Simulation summary

compound  space group  theory  E_f [eV/atom]
cubic ZnRhRuTi  F-43m  PET-OMat-S (machine-learned potential)  -0.54